## reaction CH3C(O)OOH + SiH2(OH)(AsH2) → CH3COOH + SiH2(OH)(OAsH2) in aqueous solution, undissociated solutes at 1 mol L⁻¹ in pure water, no explicit solvent molecules
ωB97M-V/C-PCM//B3LYP-D4 results
remark: checked against only a few measurements
Gibbs free energy change for the reaction at 25 °C: -382.7 kJ mol⁻¹